Calculated properties

[r²SCAN+rVV10] hydroxylated α-Al2O3(0001), with 15.3 bridging OH per nm², surface O atom (bonded to H and 2 Al, and to Al of the adsorbate; donating 2 H bonds to O; 0.1 Å below the adsorbate-free surface's top heavy atom; one of 2 alike) beside the adsorbed product of the step O-AlH2(NEtMe2)* + H2O → O-AlH(OH)(NEtMe2)* + H2 (earlier: AlH3(NEtMe2) binds at O-H and loses H as H2), coverage 0.73 per nm² (remark: the product may have lower forms): length of the O–H bond = 0.98 angstrom, minimum O–Al bond length = 1.83 angstrom, maximum bond distance r_max(O–Al) = 2.01 angstrom, bond length between surface O and adsorbate Al = 1.98 angstrom, d_min(H···O) as H-bond donor = 2.02 angstrom
[r²SCAN+rVV10] hydroxylated wurtzite ZnO(0001) (5.6 bridging OH/nm²), surface O atom (bonded to H and 2 Zn; 0.2 Å above the adsorbate-free surface's top heavy atom) beside the adsorbed product of the step O-GaMe2* + H2O → O-GaMe(OH)* + CH4 (earlier: GaMe3 binds at O-H and loses Me as CH4), surface coverage 0.92 nm⁻² (remark: the slab has an unscreened polarization field; the product may have lower forms): length of the O–H bond = 0.96 angstrom, minimum O–Zn bond length = 2.05 angstrom, maximum bond distance r_max(O–Zn) = 2.07 angstrom
[r²SCAN+rVV10] surface-hydroxylated m-ZrO2(001) (7.5 OH_br/nm²), O atom (in C6H17HfN2O; bonded to H and Hf, and to Zr of the surface) of the adsorbed product of the step O-Hf(NEtMe)3* + H2O → O-Hf(NEtMe)2(OH)* + HNEtMe (earlier: Hf(NEtMe)4 binds at O-H and loses NEtMe as HNEtMe), surface coverage 0.93 nm⁻² (remark: the product may have lower forms): length of the O–H bond = 0.96 angstrom, length of the O–Hf bond = 2.09 angstrom, O–Zr bond length to the surface = 2.30 angstrom, perpendicular height above the outermost heavy atom of the adsorbate-free substrate = 0.9 angstrom
[r²SCAN+rVV10] amorphous InGaZnO4 surface at a coverage of 6.9 OH per nm², O atom (in ClHInO; bonded to H and In, and to Ga of the surface; donating an H bond to O) of the adsorbed product of the step O-InCl2* + H2O → O-InCl(OH)* + HCl (earlier: InCl3 monomer binds at O-H and loses Cl as HCl), surface coverage 0.86 nm⁻² (remark: one small patch, and a learned potential made the glass; the surface is metastable, as it has a lower form; the product may have lower forms): length of the O–H bond = 0.98 angstrom, length of the O–In bond = 2.11 angstrom, O–Ga bond length to the surface = 2.04 angstrom, H···O distance as donor D in D–H···O = 1.84 angstrom, perpendicular height above the outermost heavy atom of the adsorbate-free substrate = -0.4 angstrom
[r²SCAN+rVV10] hydroxylated monoclinic HfO2(001), with 7.6 bridging OH per nm², surface O atom (bonded to H and 2 Hf; donating an H bond to O; 0.3 Å below the adsorbate-free surface's top heavy atom) beside the adsorbed product of the step O-H* + O-HfCl3* → (O)2HfCl2* + HCl (earlier: HfCl4 binds at O-H and loses Cl as HCl), coverage 0.95 per nm² (remark: the product may have lower forms): length of the O–H bond = 1.00 angstrom, minimum O–Hf bond length = 2.10 angstrom, maximum bond distance r_max(O–Hf) = 2.12 angstrom, H···O distance as donor D in D–H···O = 1.67 angstrom